orthorhombic YWN3 (Pnma), ion: Cu, by: interstitial, directions: 1 by r2SCAN (on a learned potential's structures, which DFT didn't relax again where its forces were small, with any size correction from that potential's own relaxations) → copper interstitial migration energy along the most favorable pathway 0.31 eV
hexagonal Ba3Ir2O9 (P63/mmc) by r2SCAN meta-GGA → formation enthalpy -1.88 eV per atom
monoclinic Y2ZnF8 (C2) by r2SCAN meta-GGA → formation enthalpy -3.90 eV per atom
triclinic Mn2GeSi4O12 (P1) by r2SCAN+U+rVV10 → net spin moment 0.00 Bohr magnetons per atom
NbVO5 (Pnma) by r2SCAN meta-GGA → V/N 16.5 Å³ per atom
orthorhombic CaCdHf2O6 (Pmc21) by HSE06 hybrid DFT → calculated bandgap energy 4.84 eV
orthorhombic CuBi (Pmma) by r2SCAN+rVV10 → formation enthalpy 0.08 eV per atom
monoclinic Cs2Mg5B4N8 (C2/c) by r2SCAN meta-GGA → V/N 16.6 Å³ per atom
tetragonal RhAuSn4 (P4/mmm), (100) facet by r2SCAN meta-GGA → surface energy 0.66 J m-2
Ca3O(CO4) (Cmcm) by r2SCAN meta-GGA → calculated min. direct gap 4.31 eV
tetragonal Cu2SiO4 (I41/amd), (112) facet by r2SCAN+U → surface energy 1.41 J m-2
tetragonal Zr7AgGa2 (P4/mmm), neutral Vac_Ga center by r2SCAN meta-GGA → change in total supercell magnetisation on introducing a vacancy 0.00 μB